First-principles data

r2SCAN gives trigonal UBi₂O₆ (space group P3̄m1, No. 164) (+0.5% biaxial strain parallel to (0001)) a lowest optical phonon at the zone centre (negative if imaginary) of 62.29 cm⁻¹, a mean electronic relative permittivity of 7.027, a long-wavelength refractive index (mean over directions) of 2.651 and a birefringence (extraordinary less ordinary index) of -0.044.

SevenNet-l3i5 (machine-learned potential) predicts that TaNbWMo (space group F-43m) has a lowest optical phonon at the zone centre (negative if imaginary) of 114.9 cm⁻¹.

r2SCAN predicts that C15 ZrCo2 (space group Fd-3m) (+1.5% biaxial strain in the (001) plane, other dimensions held) has a lowest optical phonon at the zone centre (negative if imaginary) of 109.7 cm⁻¹.

BEEF-vdW predicts that tetragonal Ba₄CuAuBi₂ (space group P4/mmm, No. 123) has a lowest optical phonon at the zone centre (negative if imaginary) of 34.66 cm⁻¹.

PET-OMat-S (machine-learned potential) gives hexagonal Mo₄InAlC₂ (space group P6̄m2, No. 187) a lowest optical phonon at the zone centre (negative if imaginary) of 69.67 cm⁻¹.

PBEsol predicts that orthorhombic Pd₂Rh₂Cu (space group Cmcm, No. 63) has a lowest optical phonon at the zone centre (negative if imaginary) of 90.29 cm⁻¹.

SG4 gives Hg2PbSiP4 (space group I-4) a lowest optical phonon at the zone centre (negative if imaginary) of 33.16 cm⁻¹.

PET-OMat-S (machine-learned potential) predicts that orthorhombic TaPtSi (space group Cmcm, No. 63) has a lowest optical phonon at the zone centre (negative if imaginary) of 34.32 cm⁻¹.